Computed values

monoclinic ZrO2, nearest-neighbor C_O–Y_Zr pair, charge +3, on the O site with 3 Zr at 2.05 to 2.16 Å, atom: O with 1 C at 1.30 Å, 2 Zr at 2.27 to 2.57 Å and 1 Y at 2.29 Å, 1.3 Å from the defect / r2SCAN / ground-state Bader charge of O -1.32 e / change in O Bader charge relative to the perfect crystal -0.02 e
monoclinic HfO2 [P21/c, monoclinic], nearest-neighbor La_Hf–W_Hf pair, charge +1, atom: O with 1 W at 1.89 Å and 2 Hf at 2.21 to 2.24 Å, 1.9 Å from the defect / r2SCAN / ground-state Bader charge of O -1.17 e / change in O Bader charge relative to the perfect crystal 0.12 e
α-cristobalite SiO2(101) surface with 4.9 single silanol groups per nm², O atom (in C5H5MgO3; bonded to 2 O) of the adsorbed product of the step O-Mg(C5H5)* + O3 → O-Mg(C5H5O3)* (earlier: MgCp2 binds at O-H and loses Cp as CpH), 0.61 nm⁻² coverage / r²SCAN on r²SCAN+rVV10 geometries (remark: the product may have lower forms) / ground-state Bader charge of O -0.07 e
amorphous Si3N4 surface with F and NH densities of 4.3 and 4.3 nm⁻², respectively, O atom (in C2H3O2; bonded to C; accepting an H bond from N) of reacted acetic acid (split into C2H3O2 (on Si) and H (on N)), 0.86 nm⁻² coverage / r²SCAN on r²SCAN+rVV10 geometries (remark: one small patch, and a learned potential made the glass; the surface is metastable, as it has a lower form; other products may be lower) / ground-state Bader charge of O -1.23 e / Bader atomic charge q(O) in the core-hole final state, hole charge counted -0.69 e / increase in the adsorbate's Bader electron population with the core hole (an overestimate of the charge transfer) 0.16
β-Ga2O3 [C2/m], S on O's site next to Zn on Ga's site, charge +1, on the O site with 3 Ga at 1.84 to 1.94 Å and the Ga site with 6 O at 1.94 to 2.07 Å, atom: O with 1 S at 1.71 Å and 2 Ga at 1.96 to 2.18 Å, 1.7 Å from the defect / r2SCAN / ground-state Bader charge of O -1.16 e / change in O Bader charge relative to the perfect crystal 0.14 e
cubic Y2O3 [Ia-3, cubic], nearest-neighbor Ge_Y–Va_O pair, charge state +3, at the Y site coordinated by 6 O at 2.25–2.33 Å / r2SCAN / Bader charge of one O atom 1.7 Å from the defect center -1.40 e / Bader charge of one O atom 1.8 Å from the defect center -1.39 e / Bader charge of one O atom 1.9 Å from the defect center -1.41 e / average partial charge from Bader analysis of 3 yttrium atoms 2.9 Å away from the defect center 2.17 e / Bader charge of one O atom 3.0 Å from the defect center -1.39 e / Bader charge of one O atom 3.2 Å from the defect center -1.43 e
hydroxylated anatase TiO2 (001) facet with 4.7 singly coordinated OH groups per nm², O atom (bonded to Mo) of intact adsorbed MoOCl4, 0.78 nm⁻² coverage / r²SCAN on r²SCAN+rVV10 geometries (remark: the real surface's full reconstruction is left out; less sure, as electrons probably drifted into a level that the hole pulls down) / Bader atomic charge q(O) in the core-hole final state, hole charge counted -0.45 e / increase in the adsorbate's Bader electron population with the core hole (an overestimate of the charge transfer) 0.17
(110)-oriented GaAs whose outermost Ga atoms each carry one OH and whose outermost As atoms each carry one H, surface O atom (bonded to Ga, and to Zn of the adsorbate; 0.1 Å above the adsorbate-free surface's top heavy atom) beside the adsorbed product of the step O-H* + ZnEt2 → O-ZnEt* + C2H6, 0.74 nm⁻² coverage / r²SCAN on r²SCAN+rVV10 geometries (remark: the surface is metastable, as it has a lower form; the product may have lower forms) / ground-state Bader charge of O -1.23 e / Bader atomic charge q(O) in the core-hole final state, hole charge counted -0.75 e